Pd8Pt2Sn [C2/m] by r²SCAN => elastic constant (C46) -4.1 GPa